{"formula": "BeAg2GeS4", "sg": "I-4", "xc": "DFT (PBEsol)", "incompressibility [GPa]": 76}
{"formula": "RbAg2YCl6", "sg": "R-3", "xc": "r2SCAN meta-GGA", "lowest q = 0 optical phonon frequency ν_opt (minus sign if imaginary) [1/cm]": 33.59, "average high-frequency dielectric constant": 2.686, "mean long-wavelength refractive index": 1.639, "birefringence (ne − no)": -0.161}
{"formula": "KSbSe2", "sg": "C2/c", "xc": "PET-MAD-S 1.6 (machine-learned potential)", "shear modulus (VRH average) [GPa]": 8.24, "Young's modulus (Voigt–Reuss–Hill average) [GPa]": 20.92, "Poisson's ratio (Voigt–Reuss–Hill average)": 0.270, "aggregate compressional wave velocity VP [km s⁻¹]": 2.572, "vt (polycrystal) [km s⁻¹]": 1.445, "ΘD (elastic) [K]": 148.4}
{"formula": "tetragonal Ag₂CdI₄", "sg": "I4̄2m, no. 121", "case": "ε_biax = +2.4% in the (100) plane", "xc": "OFR2", "strain energy [meV per atom]": 1.596, "average of the two in-plane principal stresses (tension taken as positive) [GPa]": 0.317}
{"formula": "Ir4 Ru1", "sg": "R3̄m, no. 166", "xc": "SevenNet-l3i5 (machine-learned potential)", "remark": "without LO-TO splitting", "highest phonon wavenumber at q = 0 (without LO–TO splitting) [1/cm]": 215}
{"formula": "Ca3 Ge2 Sn1 Te6", "sg": "P1, no. 1", "xc": "DFT (PBEsol)", "aggregate compressional wave velocity VP [km s⁻¹]": 3.435, "vt (polycrystal) [km s⁻¹]": 1.941, "ΘD (elastic) [K]": 206.7}
{"formula": "Ga1 Ir2 Zr1", "sg": "I4/mmm, no. 139", "xc": "MACE-MPA-0 (machine-learned potential)", "remark": "without LO-TO splitting", "highest phonon wavenumber at q = 0 (without LO–TO splitting) [1/cm]": 210}
{"formula": "Cd3 Mg2 Se2 Te3", "sg": "Imm2, no. 44", "xc": "HSE06 hybrid DFT", "calculated E_gap [eV]": 1.9}
{"formula": "Ir1 Mo2 Si3", "sg": "P4/mmm, no. 123", "case": "ε_biax = +3% in the (110) plane", "xc": "AM05", "near-Fermi-level density of states (DOS, window half-width ≈ 0.2 eV) [states/eV per atom]": 0.660, "strain energy [meV per atom]": 23.34, "average of the two in-plane principal stresses (tension taken as positive) [GPa]": 8.597}
{"formula": "Sb2BiPTe2Se4", "sg": "Cm", "xc": "PET-MAD-S 1.6+D3(BJ) (machine-learned potential)", "incompressibility [GPa]": 25}
{"formula": "rhombohedral NiF₃", "sg": "R3̄c, no. 167", "xc": "RPA@r²SCAN", "ΔEf [eV atom⁻¹]": -1.6}
{"formula": "Cd4 Mg2 Se1 Te5", "sg": "P3m1, no. 156", "xc": "r2SCAN meta-GGA", "average volume per atom [Å³/atom]": 34}